## lithium promethium thulium selenide (Li3Pm2TmSe6) [#12]
DFT (r2SCAN) results
electron effective mass m*: 0.45 m0

## sodium lithium cobalt fluoride (NaLi2CoF6) [#1]
r2SCAN+U results
Co quadrupolar coupling magnitude: 215 MHz
highest-frequency Co NQR line: 46.2 MHz

## BaRhPtSn2 intermetallic [#129]
DFT (r2SCAN) results
average atomic basin volume of barium from Bader analysis: 25.2 Å^3
average atomic basin volume of rhodium from Bader analysis: 22.8 Å^3
average atomic basin volume of platinum from Bader analysis: 27.7 Å^3
average atomic basin volume of tin from Bader analysis: 21.5 Å^3

## thallium scandium selenide (TlScSe4) [#125]
hybrid DFT (HSE06) results
theoretical band gap Eg: 0.8 eV